Within DFT-PBEsol, cubic PbTiO₃ (started as Pm-3m) is found to have an energy relative to the P4mm structure of 15.93 meV/atom.

Within RPBE, YGaO₃ (yttrium gallium oxide) in P3m1 (remark: doubtful: it relaxed to a cell whose proportions differ from the given one's by over 8%) is found to have a lowest optical phonon at the zone centre (negative if imaginary) of 75.17 cm⁻¹.